Calculated properties

Compound	Symmetry	Method	Remark	Result
Zr2AgAu	#99	DFT (r2SCAN)	metallic, and in good metals electrons carry most of the heat	electronic part of the thermal conductivity at 300 K derived from the electrical resistivity via the W–F law 44 W/mK; bulk-to-shear modulus ratio 2.26; speed of longitudinal sound waves 4.47 km s⁻¹; shear-wave speed c_s 2.36 km s⁻¹; average speed of sound 2.64 km s⁻¹; θ_D 289 K; amorphous limit of the lattice thermal conductivity 0.70 W/mK
Sc2As	#129	DFT (r2SCAN)	metallic, and in good metals electrons carry most of the heat	electronic part of the thermal conductivity at 300 K derived from the electrical resistivity via the W–F law 17 W/mK; bulk-to-shear modulus ratio 1.43; speed of longitudinal sound waves 6.13 km s⁻¹; shear-wave speed c_s 3.69 km s⁻¹; average speed of sound 4.08 km s⁻¹; θ_D 448 K; amorphous limit of the lattice thermal conductivity 1.0 W/mK
Sc2SbS	#166	DFT (r2SCAN)	metallic, and in good metals electrons carry most of the heat	electronic part of the thermal conductivity at 300 K derived from the electrical resistivity via the W–F law 18 W/mK; bulk-to-shear modulus ratio 1.58; speed of longitudinal sound waves 5.70 km s⁻¹; shear-wave speed c_s 3.34 km s⁻¹; average speed of sound 3.71 km s⁻¹; θ_D 398 K; amorphous limit of the lattice thermal conductivity 0.90 W/mK
EuAg5	#191	DFT (r2SCAN)	metallic, and in good metals electrons carry most of the heat	κ_e at 300 K (Wiedemann–Franz, PBEsol) 75 W/mK; bulk-to-shear modulus ratio 2.92; speed of longitudinal sound waves 3.45 km s⁻¹; shear-wave speed c_s 1.67 km s⁻¹; average speed of sound 1.88 km s⁻¹; θ_D 202 K; amorphous limit of the lattice thermal conductivity 0.49 W/mK